DFT results

## monoclinic CuLa3O6 (space group P2/m), (110) surface plane, 6.3 Å film
HSE results
mean nearest-neighbour distance: 2.069 Å
separation of the film's two opposite outermost atomic planes: 4.873 Å
shortest interatomic distance: 1.820 Å

## orthorhombic Ga2Pd2Ba3 (space group Immm), (100) surface plane, 10.9 Å film
r²SCAN results
mean nearest-neighbour distance: 2.875 Å
separation of the film's two opposite outermost atomic planes: 9.301 Å
shortest interatomic distance: 2.433 Å